Computed values

We ran PBEsol ΔSCF on r2SCAN+rVV10 geometries on a surface Zr atom (bonded to 6 O, and to Si of the adsorbate; 1.1 Å below the adsorbate-free surface's top heavy atom) beside the adsorbed product of the step SiCl3* → SiCl2* + Cl* (earlier: Si2Cl6 dissociates at its bond to SiCl3; SiCl3 = trichlorosilyl) on clean (-111)-oriented monoclinic ZrO2 surface (adsorbate coverage of 0.75 per nm²) (remark: its lab check passed, but had no case like this; the product may have lower forms; less sure for a transition metal in a compound) and found that its Zr 3d5/2 BE shift from the substrate signal is -0.42 eV.